compound, functional, remark, reaction energy for dissociation at 0 K [eV]
reaction SnCl3(NCO)⁺(g) → SnCl2(NCO)⁺(g) + Cl(g), ωB97M-V//ωB97X-D3(BJ), not checked against measurements, 1.40
gas-phase reaction TeOF3⁻ → TeOF2 + F⁻, ωB97M-V//ωB97X-D3(BJ), not checked against measurements, 3.26
the gas-phase dissociation PFCl⁺ → PCl + F⁺, ωB97M-V//ωB97X-D3(BJ), not checked against measurements, 13.77
gas-phase reaction WO2S⁻ → WOS + O⁻, ωB97M-V//ωB97X-D3(BJ), not checked against measurements; a ground state's spin is unsure; spin-contaminated, 8.52
gas-phase dissociation MoO2Cl(NEtMe)⁺ → MoO2Cl + NEtMe⁺ (rearranged), ωB97M-V//ωB97X-D3(BJ), not checked against measurements; the ion is at best metastable, -0.19
SnF3(NH2)⁺ → NH2⁺ + SnF3 (gas phase), ωB97M-V//ωB97X-D3(BJ), not checked against measurements, 3.72
gas-phase dissociation Ga(allyl)Me2⁻ → GaMe2⁻ + allyl, ωB97M-V//ωB97X-D3(BJ), not checked against measurements, 1.64
MoF2(OH)⁻(g) → MoF(OH)⁻(g) + F(g), ωB97M-V//ωB97X-D3(BJ), not checked against measurements; a ground state's spin is unsure, 5.61